Fe3Co4Si (space group P4/mbm) by r²SCAN => calculated band gap 0.0 eV
SrCu6O8 (space group Fm-3m) by r²SCAN (remark: the magnetic order is undecided) => largest atomic moment 0.37 μB, magnetisation 0.04 T, size of the spin polarisation at Fermi level 4 %
NaC2O2 (space group P21/c) by r²SCAN => net magnetic moment 0.0 μB/atom
BaSrYTaO6 (space group Pc) by r²SCAN => formation energy -3.5 eV/atom
Fe3Ru3Ag (space group P3m1) by r²SCAN => density 10.14 g/cm³, energy above competing phases 236 meV/atom, cohesive energy 4.87 eV/atom, states at Fermi level 0.73 per eV per atom
ZnWO3 (space group Fddd) by r2SCAN+U => volume 12 Å³/atom
thortveitite-type Cr2P2O7 by r2SCAN+U => net magnetic moment 0.0 μB/atom
Al2TiS4 (space group Pnma) by r2SCAN+rVV10 => largest atomic moment 1.20 μB, magnetisation 0.00 T, lead of parallel spins over the best other order -62 meV per magnetic atom
cubic Laves phase PrPt2 by r²SCAN => density 14.96 g/cm³, energy above competing phases -54 meV/atom, states at Fermi level 0.26 per eV per atom
Cu5Si3 (space group Cmcm) by r²SCAN => net magnetic moment 0.0 μB/atom
Li6NI3 (space group Fm-3m) by r²SCAN => formation energy -1.0 eV/atom
MgNiFeRuO6 (space group R3) by r²SCAN => bulk modulus 184 GPa